First-principles data

According to GGA-PBEsol, the (101̄0) face of Mg₃La₃IrPd₂ in No. 189 (19.4 Å thin film) has a mean distance to the nearest neighbour of 2.853 Å, a distance between the film's outermost nuclei of 17.93 Å and a shortest distance between two atoms of 2.700 Å.
According to r²SCAN, the (101̄0) face of Zr₃Ru₂NiGa₃ in No. 189 (6.1 Å thin film) has a mean distance to the nearest neighbour of 2.546 Å, a distance between the film's outermost nuclei of 4.526 Å and a shortest distance between two atoms of 2.437 Å.